{"formula": "the transition state of the gas-phase ligand exchange SiH3N(CH3)2 + Al(N(CH3)2)3 → SiH2(N(CH3)2)2 + AlH(N(CH3)2)2", "case": "singlet path", "xc": "ωB97X-D3(BJ)", "r(Al–H) for the bond being formed [Å]": 1.72, "Al–H Mayer bond order (forming bond)": 0.54}
{"formula": "a-SiO2 (4.1 OH/nm²)", "case": "reaction O-[C5H13O2Si]* + HfCp(NMe2)3 → O-Hf(C5H5)(NMe2)2* + [C5H13O2Si]NMe2 (HfCp(NMe2)3 = (cyclopentadienyl)tris(dimethylamido)hafnium) at a full inhibitor layer of trimethoxy(propyl)silane (bound by Si(nPr)(OMe)3 + H* → SiC5H13O2* + CH4O; 2.8 per nm²), less one molecule per cell,, lateral cell area: 1.45 nm²", "xc": "r2SCAN+rVV10", "remark": "an unconfirmed saddle; one patch of a glass that a learned potential made; the slab has a lower form", "r‡(Si–N) for the reacting atoms [Å]": 1.77, "r‡(Hf–O) for the reacting atoms [Å]": 3.20, "r‡(Si–O) for the reacting atoms [Å]": 2.46, "r‡(Hf–N) for the reacting atoms [Å]": 2.48}
{"formula": "the aqueous oxidation of the Si-Sn bond of SiH2(OH)-SnH3 (a cluster model of SiGeSn) by H2O2", "case": "3 further explicit waters, etchant at 1 mol/L, multistep oxidation", "xc": "ωB97M-V/SMD//B3LYP-D4", "remark": "this method missed its lab check", "ΔEel(separated reactants → reactant complex) [kJ/mol]": -31.2, "electronic energy of the first transition state relative to the separated reactants (Si-O forms, Si-Sn breaks and H transfer) [kJ/mol]": 19.8, "relative electronic energy of the bond-cleaved intermediate with a new group on the central atom (separated reactants as zero) [kJ/mol]": -1.2, "electronic energy of the second transition state relative to the separated reactants (Sn-O forms, O-O breaks and H transfer) [kJ/mol]": 28.4, "electronic energy of the exit-channel complex relative to the separated-reactant asymptote [kJ/mol]": -503.1}
{"formula": "InAs (indium arsenide)", "sg": "F-43m", "case": "1/2[1-10](111) slip, on the shuffle plane, 3% out-of-plane stretch, constant-stress work term included", "xc": "r2SCAN", "remark": "not checked against measurements", "unstable stacking energy, atoms relaxed only perpendicular to the fault plane [mJ/m²]": 871, "fraction of the full slip at which the generalized stacking fault energy peaks, relaxed only along the normal": 0.5, "τ_max (relaxed only along the normal) [GPa]": 6.70}